| Crystal | Space group | System | Method | Remark | Result |
|---|---|---|---|---|---|
| Ta (elemental tantalum) | Im-3m, cubic | tungsten atoms randomly occupying tantalum lattice sites, 25.0 per 100 lattice sites, atoms at rest, averaged over directions | PBEsol + Kubo-Greenwood | - | residual resistivity 7.1 μΩ cm; residual resistivity per defect concentration 0.28 μΩ cm per % of sites |
| beta-gallium sesquioxide | C2/m, monoclinic | beryllium-hafnium pair (BeGa–HfGa), charge +1, spin 1/2, on the Ga site with 4 O at a mean 1.84 Å and the Ga site with 6 O at a mean 2.00 Å, about C1 symmetry, nucleus: O with 1 Be at 1.61 Å and 2 Ga at 1.83 to 1.95 Å, 2.67 Å from the atom with the most spin | r2SCAN on HSE06 geometries | in a test radical the isotropic part was over 25% off the all-electron value | isotropic ¹⁷O hyperfine coupling a -4.67 MHz; axial ¹⁷O hyperfine coupling b (A∥ = a + 2b) -6.46 MHz |
| amorphous In-Ga oxide (In:Ga = 2:1) | - | In atom (bonded to 5 O; to 6 O without the defect; 2.58 Å from the defect) at an O vacancy holding one H (charge -1; as H on metal; the missing O was bonded to 4 In; nearest metals In at 2.0 Å, In at 2.2 Å, In at 2.4 Å, In at 2.6 Å and Ga at 3.4 Å) | DFT (r2SCAN) | not checked against measurements; a learned potential made the glass; it may ionize in a larger cell; metals trap two of the electrons, and in HSE06 such forms are almost never as stable as charge +1; includes a lasting rearrangement of the glass; without the cell's charged background, about 0.2 eV higher per unit of positive charge; with the core hole its sign may differ | initial-state In 1s binding-energy shift (relative to its element's mean in the defect-free film) 0.21 eV; initial-state In 1s binding-energy shift (relative to the same atom without the defect) 0.27 eV |
| NbC (columbium carbide) | Fm-3m, cubic | rhodium incorporated on the niobium sublattice (RhNb), rich limits set by the pure elements or spontaneous vacancies, ignoring other compounds | DFT (r2SCAN) | not checked against measurements | solution energy (Nb-rich, Rh from bulk Rh) 2.28 eV; solution energy (C-rich, Rh from bulk Rh) 2.21 eV |